When SrGa2O4 in Cc is calculated with MACE-MPA-0 (machine-learned potential), the formation energy from the elements is -2.38 eV/atom.